Computed values

* ScPd7Ge2 (space group I4/mmm), (100) surface, 8.0 Å film: DFT (r2SCAN) mean nearest-neighbor separation 2.526 Å, film thickness measured between the outermost atomic centers 6.233 Å, shortest interatomic distance 2.447 Å
* Al2Ga2P3Sb (space group P3m1), point defect Al_Sb[0], cell size N_atoms = 32: hybrid DFT (HSE06) (remark: doubtful) cell spin magnetic moment 0.500 μB, largest on-site spin moment 0.048 μB
* Hf3S4Te2 (space group P3m1), point defect Zr_Hf (site 2 of 3), sublattice concentration 1/12: rVV10 average DOS within approximately ±0.4 eV of the Fermi level 0.247 states/eV per atom
* Nb4GaC2P (space group P-6m2): v2-sregTM average DOS within approximately ±0.2 eV of the Fermi level 0.372 states/eV per atom
* CuLaMg (space group P-62m), (10-10) face, t_film = 19.8 Å: hybrid DFT (HSE06) calculated bandgap 0.00 eV
* ZnSc6Te2 (space group P-62m), point defect Y_Sc (12-fold site), sublattice concentration 1/18: DFT (r2SCAN) energy of substitution 0.33 eV
* AlCu2Co2 (space group R-3m), (10-11) face, t_film = 6.6 Å: DFT (r2SCAN) (remark: doubtful) vacuum work function 4.26 eV
* Zr2NbPd (space group P4/mmm), neutral Zr-on-Pd antisite, 32-atom cell: DFT (r2SCAN) average outward displacement of the defect's nearest neighbors 0.074 Å, maximum displacement of a host atom from its unrelaxed position 0.162 Å
* GeTe2 (space group I-42d), (110) face, t_film = 20.5 Å: DFT (LDA) vacuum work function 4.99 eV
* Pt3CaB (space group P-6m2): DFT (r2SCAN) a-axis length 5.455 Å, cell parameter along the c axis 3.005 Å
* V3P (space group Pm-3n), neutral P vacancy, 32-atom cell, V-rich: DFT (PBEsol) formation energy 3.47 eV
* Al3PtTi2 (space group Cmmm), (010) face, t_film = 12.0 Å: DFT (PBEsol) average DOS within approximately ±0.2 eV of the Fermi level 0.832 states/eV per atom